Calculated properties

## InGaZnO4 quenched into the amorphous state at 270 K ps⁻¹, Zn atom (bonded to 5 O; to 6 O without the defect; 3.58 Å from the defect) at an O vacancy (charge +2; the missing O was bonded to 3 In and 1 Zn; nearest metals In at 1.8 Å, Zn at 2.2 Å, In at 2.4 Å, In at 2.6 Å and Zn at 3.3 Å)
DFT-r2SCAN results
remark: not checked against measurements; a learned potential made the glass; includes a lasting rearrangement of the glass; without the cell's charged background, about 0.2 eV higher per unit of positive charge; with the core hole its sign may differ
initial-state Zn 1s binding energy relative to the average for zinc in the defect-free film: 0.14 eV
Zn 1s binding energy shift without final-state effects, relative to the same atom in the absence of the defect: 0.32 eV

## Pb3Zr5Si in P6_3/mcm, relaxed using the r2SCAN functional
DFT-HSE06 results
Fermi velocity averaged over the Fermi surface: 3.95 ×10⁵ m/s

## coincidence interface of tetragonal WSi2(110) with N-terminated TiN(111), 4:9 supercell match, relative rotation 0.2°, with the strain (1.2% and 0.4%) applied to TiN
RPBE results
remark: not checked against measurements; an idealized interface; a lower structure may exist
Wcl inside WSi2 (interfacial WSi2 layer stays attached): 3.96 J/m²

## (010)-oriented YF3 surface, reaction Y* + 3 F* + 3 Si(CH3)3(OCH3)(g) → Y vacancy + Y(OCH3)3(g) + 3 SiF(CH3)3(g) at a top Y atom (originally bonded to 8 F), 1.66 nm² supercell
RPBE//r2SCAN+rVV10 results
remark: r2SCAN+rVV10 missed its lab check on which materials etch
energy change of the overall reaction per etched atom: 3.53 eV

## the gas-phase reaction Hf(CH3O)(MeCp)2(CH3) + SiH3OH → Hf(OSiH3)(CH3O)(MeCp)2 + CH4, second reactant: a molecular model of a lone silanol, in its smallest model; surface modeled: silica
transition-state theory with Eckart tunneling on PW6B95-D3(BJ)//ωB97X-D3(BJ) results
remark: not checked against measurements
log10 rate constant (cm3 molecule-1 s-1, 100 °C, high-P limit): -19.6
log10 rate constant (cm3 molecule-1 s-1, 200 °C, high-P limit): -19.0
log10 rate constant (cm3 molecule-1 s-1, 300 °C, high-P limit): -18.6
log10 rate constant (cm3 molecule-1 s-1, 400 °C, high-P limit): -18.3

## amorphous In-Zn oxide (In:Zn = 1:1), O vacancy (charge +1; the missing O was bonded to 2 In and 1 Zn; nearest metals In at 2.0 Å, Zn at 2.1 Å, In at 2.3 Å, In at 3.1 Å and Zn at 3.8 Å)
DFT-r2SCAN results
remark: not checked against measurements; a learned potential made the glass; it may ionize in a larger cell; this form is never the stable one in HSE06
standard deviation σ of the entire In, Ga and H hyperfine pattern in ESR: 507.2 mT
residual In, Ga and H hyperfine-induced ESR width without the dominant nucleus (SD of the full spectrum about its centre): 15.9 mT
spin participation ratio (as a fraction of a cell of about 160 atoms): 0.039

## initially bare anatase TiO2(101), after adsorbing 7.8 HCl per nm², 1.16 nm² cell
rev-vdW-DF2//r2SCAN+rVV10 results
shift of the vacuum level from the unmodified surface, relative to the potential deep in the slab: 0.76 eV

## Hf0.5Zr0.5O2 (polar orthorhombic Pca2₁) doped with Al on 6.25% of the cation sublattice and charge-balanced by vacancies on 1.56% of O sites, (001) film, +1% biaxial strain, one Hf15Zr15Al2O63 SQS
r2SCAN+rVV10 results
V/N_cation: 33.69 Å³
average anion off-centering along the polar direction, relative to the fluorite sites: 0.225 angstrom
average in-plane stress (positive = tensile, negative = compressive): 4.0 GPa